{"formula": "Tc2FeB2", "sg": "P4/mbm", "xc": "r2SCAN", "ρ_calc [g/cm3]": 8.97, "formation energy ΔE_cp relative to the most competing phases [meV/atom]": 10, "cohesive energy [eV/atom]": 6.25, "DOS(E_F) [per eV per atom]": 0.57}
{"formula": "tin monoxide", "sg": "Pbca", "experimental value": "SnO (tP4, P4/nmm): density 6.45 g/cm³; SnO (tetragonal, P4/nmm): cohesive energy 4.3188 eV per atom (0 K)", "xc": "r2SCAN+rVV10", "ρ_calc [g/cm3]": 5.72, "formation energy ΔE_cp relative to the most competing phases [meV/atom]": 63, "cohesive energy [eV/atom]": 4.56}
{"formula": "CsMo2Br6Cl", "sg": "I41/amd", "xc": "r2SCAN+U+rVV10", "ρ_calc [g/cm3]": 4.68, "formation energy ΔE_cp relative to the most competing phases [meV/atom]": 62}
{"formula": "RbBeAs", "sg": "P63/mmc", "xc": "r2SCAN+rVV10", "ρ_calc [g/cm3]": 3.89, "formation energy ΔE_cp relative to the most competing phases [meV/atom]": 61, "cohesive energy [eV/atom]": 3.09}
{"formula": "double perovskite Ba2ScNbO6", "sg": "Fm-3m", "xc": "r2SCAN", "ρ_calc [g/cm3]": 6.04, "formation energy ΔE_cp relative to the most competing phases [meV/atom]": -88, "cohesive energy [eV/atom]": 6.58}
{"formula": "Sr8YNi", "sg": "R-3m", "xc": "r2SCAN", "ρ_calc [g/cm3]": 2.89, "cohesive energy [eV/atom]": 2.37, "DOS(E_F) [per eV per atom]": 0.56}
{"formula": "IrBeAl", "sg": "P-62m", "xc": "PBE", "ρ_calc [g/cm3]": 9.86, "formation energy ΔE_cp relative to the most competing phases [meV/atom]": 141, "cohesive energy [eV/atom]": 5.39, "DOS(E_F) [per eV per atom]": 0.41}
{"formula": "CoAsTe", "sg": "Pmn21", "xc": "r2SCAN", "ρ_calc [g/cm3]": 7.85, "formation energy ΔE_cp relative to the most competing phases [meV/atom]": 15, "cohesive energy [eV/atom]": 3.50, "DOS(E_F) [per eV per atom]": 0.16}
{"formula": "K2CrO4", "sg": "P-3m1", "experimental value": "K2CrO4 (Pnma): density 2730 kg/m³ (298 K)", "xc": "r2SCAN", "ρ_calc [g/cm3]": 2.65, "formation energy ΔE_cp relative to the most competing phases [meV/atom]": 33, "cohesive energy [eV/atom]": 4.48}
{"formula": "K2NaScF6 double perovskite", "xc": "PBE", "ρ_calc [g/cm3]": 2.71, "formation energy ΔE_cp relative to the most competing phases [meV/atom]": -13, "cohesive energy [eV/atom]": 4.70}
{"formula": "TiMnCo", "sg": "Imma", "xc": "r2SCAN", "ρ_calc [g/cm3]": 6.62, "formation energy ΔE_cp relative to the most competing phases [meV/atom]": 41, "cohesive energy [eV/atom]": 4.47, "DOS(E_F) [per eV per atom]": 0.54}
{"formula": "Cs2HgRhF6", "sg": "Fm-3m", "xc": "r2SCAN", "ρ_calc [g/cm3]": 6.21, "cohesive energy [eV/atom]": 3.44, "DOS(E_F) [per eV per atom]": 0.27}
{"formula": "NiSn3S6", "sg": "C2/m", "xc": "r2SCAN", "ρ_calc [g/cm3]": 4.45, "formation energy ΔE_cp relative to the most competing phases [meV/atom]": 49, "cohesive energy [eV/atom]": 3.66}
{"formula": "MnSb2Te4", "sg": "R-3m", "xc": "r2SCAN+rVV10", "ρ_calc [g/cm3]": 6.29, "formation energy ΔE_cp relative to the most competing phases [meV/atom]": 8, "cohesive energy [eV/atom]": 2.97}
{"formula": "Rb2CuSb", "sg": "Cmcm", "xc": "PBE", "ρ_calc [g/cm3]": 3.95, "formation energy ΔE_cp relative to the most competing phases [meV/atom]": 4, "cohesive energy [eV/atom]": 2.23}
{"formula": "K2AgF6", "sg": "I4/mmm", "xc": "r2SCAN+rVV10", "ρ_calc [g/cm3]": 3.68, "formation energy ΔE_cp relative to the most competing phases [meV/atom]": -43, "cohesive energy [eV/atom]": 3.18}